DFT results

Nb3VS10 (Pm); rVV10 (remark: doubtful: the cell and its end members may not have kept one structure); formation energy referenced to the P21/m phases of V2S5 and Nb2S5 11.33 meV atom⁻¹